DFT results

We ran r2SCAN meta-GGA on monoclinic AlScGe2O7 [C2] and found that its transverse speed of sound in a polycrystal is 2.809 km/s and its elastic Debye temperature is 421.6 K.
When rhombohedral Fr2Pt2Br3Cl3 [R-3m] is calculated with PET-MAD-S 1.6 (machine-learned potential), the bulk modulus is 54 GPa.
When rhombohedral Hf3TiS8 [R-3m] is calculated with HSE06+D3(BJ), the calculated band gap is 1.4 eV.
We ran optB86b-vdW on rhombohedral Hf2NbMn3 [R-3m] and found that its volume is 15 Å³/atom.
When hexagonal Hf3Ta3GeSi2 [P-62m] is calculated with r2SCAN meta-GGA, the density is 12.56 g/cm³, the mean distance to the nearest neighbour is 2.687 Å, the lattice constant a is 7.037 Å, the lattice constant c is 3.720 Å and the mean distance from the Ta site to its 12 nearest neighbours is 2.940 Å.
When orthorhombic BaLuAgS3 [Cmcm] (+0.5% biaxial strain in the (001) plane) is calculated with DFT (PBEsol), the volume is 23 Å³/atom.
We ran DFT (PBEsol) on monoclinic Fe3PtNi4 [C2/m] (-3% biaxial strain in the (010) plane) and found that its lattice constant a is 7.767 Å, its lattice constant b is 3.692 Å, its lattice constant c is 6.943 Å, its density is 11.14 g/cm³, its mean distance to the nearest neighbour is 2.401 Å and its shortest distance from Fe to its first shell of neighbours is 2.382 Å.
When trigonal La2Au6Al [P-3m1] (-1.6% uniaxial strain along [0001]) is calculated with r2SCAN meta-GGA, the mean transverse strain is 0.730 %.
We ran r2SCAN-L on rhombohedral Ta2Cr3Cu [R-3m] and found that its calculated band gap is 0.0 eV.
When rhombohedral Mn2Ni3AlS8 [R-3m] is calculated with DFT (PBEsol), the volume is 16 Å³/atom.
When monoclinic copper germanium sulphide (-3% biaxial strain in the (100) plane) is calculated with r2SCAN meta-GGA, the hole mass (harmonic mean over directions) is 0.378 m_e and the mean in-plane stress, positive in tension is -5.315 GPa.
When cubic CdHfF6 [Fm-3m] is calculated with r2SCAN meta-GGA, the onset of strong absorption (10 per μm) is 7.808 eV, the reflectance at 589 nm is 2.856 %, the refractive index at 589 nm is 1.407, the extinction coefficient at 589 nm is 0.000, the refractive index at 193 nm is 1.559 and the extinction coefficient at 193 nm is 0.000.
We ran DFT (PBEsol) on monoclinic TiWCo2Si4 [P2/m] and found that its volume is 13 Å³/atom.
When cubic CoNi7 [Fm-3m] (-1.5% biaxial strain in the (001) plane, other dimensions held) is calculated with MVS, the density of states within about 0.2 eV of the Fermi level is 1.351 states/eV per atom, the spin polarisation near the Fermi level is -83.86 % and the largest spin moment on one atom is 1.917 μB.
We ran r2SCAN+D3(BJ) on N [P63/mmc] (-1% biaxial strain in the (0001) plane) and found that its mean electron mass is 1.59 m_e.
When NiAs-type vanadium(II) sulfide (at 7.5 GPa) is calculated with r2SCAN meta-GGA, the change in volume is -4.024 %.